DFT results

At the PBEsol level, the (010) facet of IrRhAl4 (C2/m) (t_film = 3.6 Å) shows a surface energy of 1.94 J m⁻². At the r²SCAN level, the (101) facet of Y5PtZn4 (P4/mmm) (t_film = 13.8 Å) shows a surface energy of 1.36 J m⁻².